Calculated properties

DFT (PBEsol) predicts that the (001) surface of GeSiN₂O in #4 (slab thickness = 9.6 Å) has an E_vac − E_CBM of 3.84 eV.

PBE+D3(BJ) gives a 2D slab of BiNbS₂Se₂ in #6 (3L) (remark: doubtful) an E_vac − E_CBM of 5.33 eV.

r²SCAN+D3(BJ) gives a 2D slab of InSbSTe₂ in #160 (3L) (remark: doubtful) an E_vac − E_CBM of 4.92 eV.

DFT (PBEsol) gives a (112̄0) thin film of K₂PtC₂ (around 10 Å in thickness, indices relative to the ordered structure's axes, outermost K exchanged for Rb) an E_vac − E_CBM of 1.35 eV.

DFT-LDA gives a 2D slab of SnO an E_vac − E_CBM of 2.75 eV.

DFT (PBEsol) predicts that the (110) surface of orthorhombic tridymite (SiO₂) in #20 (slab thickness = 13.1 Å) has an E_vac − E_CBM of 5.04 eV. In experiments on SiO2 (phase not stated), the electron affinity is 0.9 eV.

PBE0@PBE gives a sheet of Ag4BrClI2 in I4mm (1 layer) (remark: doubtful) an E_vac − E_CBM of 3.83 eV.

PW91 predicts that the (001) surface of γ-LiAlO₂ (slab thickness = 7.8 Å) has an E_vac − E_CBM of 2.56 eV.

DFT (PBEsol) predicts that the (110) surface of TiSnS₄ in #74 (slab thickness = 7.5 Å) has an E_vac − E_CBM of 5.51 eV.

r²SCAN+D3(BJ) predicts that a 2D slab of In₂TeSe in #160 (2L) has an E_vac − E_CBM of 4.53 eV.

PBE0@PBE gives the (001) surface of Ta3N5 in Cmcm (20.7 Å film) an E_vac − E_CBM of 2.78 eV.

DFT-LDA gives a 2D slab of SnBiSbTe₄ in #11 (2L) an E_vac − E_CBM of 4.53 eV.